{"formula": "reaction HCOOH* + O* → HCOO* + OH* on the Ru(10-15) surface", "xc": "harmonic transition-state theory on rev-vdW-DF2", "remark": "this method missed its lab check on barriers; the barrier may be too low, as DFT didn't follow the whole path", "log10 of the forward rate constant in s⁻¹ (200 °C, per site at unit coverages)": 9.6, "log10 of the forward rate constant in s⁻¹ (300 °C, per site at unit coverages)": 10.2, "log10 of the forward rate constant in s⁻¹ (400 °C, per site at unit coverages)": 10.6, "log10 of the backward rate constant in s⁻¹ (300 °C, per site at unit coverages)": 2.2}
{"formula": "the reaction Mo((CH3)3CN)2Cl2* + Zn(C2H5)* → Mo((CH3)3CN)2Cl* + Zn(C2H5)Cl* on Mo(110)", "xc": "harmonic transition-state theory on r2SCAN+rVV10//rev-vdW-DF2", "remark": "the same calculation in rev-vdW-DF2 missed its lab check on barriers; the barrier may be far too high, as the path may not begin at the reactant's lowest pose; only an estimate, as no saddle converged; a reactant or product has no intact minimum", "log10 of the forward rate constant in s⁻¹ (200 °C, per site at unit coverages)": 6.3, "log10 of the forward rate constant in s⁻¹ (300 °C, per site at unit coverages)": 7.2, "log10 of the forward rate constant in s⁻¹ (400 °C, per site at unit coverages)": 7.9}